Calculated properties

Ge(100)-(2×1), with one OH and one H on each dimer, and every OH on the same side of the row, recoil ejection of GeH from the surface, kick along the outward normal to the group GeH as a whole, which has 3 Ge-Ge bonds to the surface and whose Ge lies 2.12 Å below the highest atom, 1.28 nm² cell at 0 K
functional: PBEsol on r²SCAN geometries
remark: the same calculation in r2SCAN missed its lab check on differences between elements' cohesive energies
ΔE for removal of neutral GeH to infinity (all atoms frozen): 5.56 eV

initially bare monoclinic HfO2(-111), then modified (O replaced by 2 F: 3.1 per nm²), recoil ejection of HfF from the surface, kick along the outward normal to the group HfF as a whole with ligands that it shared with its neighbours, which has 4 Hf-O, 2 Hf-F and 1 F-Hf bonds to the surface and whose Hf lies 1.78 Å below the highest atom, 1.31 nm² cell at 0 K
functional: PBEsol on r²SCAN geometries
remark: not checked against measurements
ΔE for removal of neutral HfF to infinity (all atoms frozen): 21.47 eV

Cl/Cu(100) at a coverage of 7.9 atoms/nm², recoil ejection of CuCl from the surface, outward-normal kick to the whole CuCl group incl. shared ligands, 8 Cu-Cu, 1 Cu-Cl and 3 Cl-Cu bonds to the surface, Cu 1.66 Å below the highest atom, 1.01 nm² cell, 0 K
functional: PBEsol on r²SCAN geometries
remark: the same calculation in r2SCAN missed its lab check on differences between elements' cohesive energies
ΔE for removal of neutral CuCl to infinity (all atoms frozen): 4.85 eV

bare TiN(111), ending in Ti, recoil ejection of Ti from the surface, topmost Ti, bonded to 3 N atoms of the slab, initial velocity along the outward normal, 0.93 nm² supercell, T = 0 K
functional: RPBE on r²SCAN geometries
remark: not checked against measurements; the free atom's calculated spin isn't the real one's
unrelaxed removal energy of neutral Ti (all atoms fixed): 6.44 eV

fluorinated bixbyite In<sub>2</sub>O<sub>3</sub>(111) bearing 3.4 F per nm² in bridging sites, recoil ejection of O from the surface, O atom 1.83 Å below the topmost atom, with 4 O-In bonds to the surface, recoil along the outward surface normal, 1.78 nm² cell, 0 K
functional: HSE06 on r²SCAN geometries
remark: not checked against measurements
unrelaxed removal energy of neutral O (all atoms fixed): 6.29 eV

Cl/Al(100) at a coverage of 0.8 atoms/nm², recoil ejection of Cl from the surface, topmost Cl, bonded to 2 Al atoms of the slab, initial velocity along the outward normal, 1.27 nm² supercell, T = 0 K
functional: r²SCAN+rVV10 on r²SCAN geometries
remark: the same calculation in r2SCAN missed its lab check on differences between elements' cohesive energies
unrelaxed removal energy of neutral Cl (all atoms fixed): 3.54 eV

OH-terminated a-Al<sub>2</sub>O<sub>3</sub>, reconstructed, then dosed with HF at 7.2 nm⁻², recoil ejection of AlF2 from the surface, outward normal kick, whole AlF<sub>2</sub> moiety, anchored by 1 Al-O and 2 Al-F bonds, Al 1.99 Å below the highest atom, 1.11 nm² cell, 0 K
functional: HSE06 on r²SCAN geometries
remark: not checked against measurements; a learned potential made the glass
ΔE for removal of neutral AlF<sub>2</sub> to infinity (all atoms frozen): 9.43 eV